Formula; System; Method; Remark; Energetically favored charge state with the Fermi level at the top of the valence band of amorphous Y2O3 [e]; Stable charge state at the CBM of amorphous Y2O3 [e]
an O vacancy near the interface of amorphous Y2O3 on amorphous SiO2; 0.2 Å into the amorphous SiO2 from interface 1, at a site bonded to 2 Si + 1 Y; HISS; "one site in one model; shallow levels aren't counted"; 2; 0.00